{"formula": "H3 Li2 Rb1", "sg": "Immm, orthorhombic", "xc": "r2SCAN", "V/N [Å³ per atom]": 13}
{"formula": "Ag1 Co2 Ni3", "sg": "P4/mmm, tetragonal", "case": "-0.75% (001) biaxial strain", "xc": "HSE06", "total magnetic moment per atom [Bohr magnetons per atom]": 1.1}
{"formula": "Br4 Ra1 Sr1", "sg": "R-3m, rhombohedral", "case": "under biaxial strain of +3% in the (0001) plane, other dimensions fixed", "xc": "HSE06+BSE", "n_BSE(589 nm)": 1.938}
{"formula": "Hg3 S1 Sn1 Te3", "sg": "Pmm2, orthorhombic", "xc": "r2SCAN", "ΔHf [eV/atom]": -0.1}
{"formula": "LiCuInAlTe3S", "sg": "P1", "xc": "PET-OMAD-S+D3(BJ) (machine-learned potential)", "isotropic aggregate VS [km s⁻¹]": 1.821, "Debye temperature derived from elastic moduli [K]": 206.5}
{"formula": "Al4 N2 P1 Sb1", "sg": "Pm, monoclinic", "xc": "PBEsol", "electronic density of states near the Fermi level (within about 0.2 eV) [states/eV per atom]": 0.141}
{"formula": "davemaoite (CaSiO3)", "sg": "Pm-3m, cubic", "case": "ε_[001] = -1%, uniaxial", "xc": "LDA", "remark": "without LO-TO splitting", "maximum zone-center phonon frequency (no LO-TO splitting) [cm^-1]": 803}
{"formula": "Ga3Al2AsSb4", "sg": "R3m", "xc": "PET-OMAD-S (machine-learned potential)", "B0 [GPa]": 52}
{"formula": "SrAuSi", "sg": "I-4m2", "xc": "r2SCAN", "mass per unit volume [g cm⁻³]": 7.101, "⟨dNN⟩ [angstrom]": 2.726, "lattice parameter a [angstrom]": 4.404, "lattice parameter c [angstrom]": 15.08, "Au-site bond length averaged over the 3 nearest neighbours [angstrom]": 2.602}
{"formula": "La3 Ni4 Y1", "sg": "Cm, monoclinic", "xc": "LDA", "remark": "doubtful: it includes the strain energy of another functional's geometry", "ΔHf [eV/atom]": -0.2}
{"formula": "Co3PtN", "sg": "Pm-3m", "case": "+2% biaxial strain in the (001) plane", "xc": "LDA (VWN)", "total magnetic moment per atom [Bohr magnetons per atom]": 1.0}
{"formula": "C1 Ni1 Y2 Zn1", "sg": "P4/mmm, tetragonal", "xc": "MACE-MPA-0 (machine-learned potential)", "V/N [Å³ per atom]": 18}
{"formula": "Ru2 V1 Zn1", "sg": "P4/mmm, tetragonal", "case": "8 GPa", "xc": "vdW-DF3-opt2", "V/N [Å³ per atom]": 13}
{"formula": "Al4 Ga1 N5", "sg": "Immm, orthorhombic", "xc": "TM", "calculated Eg^dir [eV]": 3.671}
{"formula": "Al1 Ga3 N1 P3", "sg": "Pmm2, orthorhombic", "xc": "PBEsol", "ΔHf [eV/atom]": -0.4}
{"formula": "α-B", "sg": "R-3m, rhombohedral", "case": "10 GPa", "xc": "r2SCAN", "lattice parameter a [angstrom]": 4.827, "lattice parameter c [angstrom]": 12.36, "mass per unit volume [g cm⁻³]": 2.592, "⟨dNN⟩ [angstrom]": 1.702, "min. B–1NN distance [angstrom]": 1.644, "distance from B to its farthest first-shell neighbor [angstrom]": 1.966, "experiment": "B (alpha-rhombohedral, R-3m) at ambient pressure: a = 4.907, c = 12.559 Å; B (β, R-3m) at ambient pressure: density = 2.3 g/cm³"}